Simulation summary

Cleavage along a (100) plane decorated with O interstitials in cubic titanium mononitride (Fm-3m) (2.79 O/nm² (1 per 4 in-plane primitive cells), charge-neutral cell, cleaved between planes 2.12 Å apart, Ti and N in the outermost layer of both faces) was studied in RPBE on rescaled r2SCAN geometries (remark: not checked against measurements), where its change in work of separation per O solute atom vs. the undoped crystal, without surface relaxation equals -2.30 eV, its ideal cleavage strength (rigid separation, estimated at the opening where the r2SCAN stress peaks) equals 13.6 GPa and its relative change in cohesive strength vs. the pure crystal (estimated at the r2SCAN peak-stress separation) equals -49.7 %.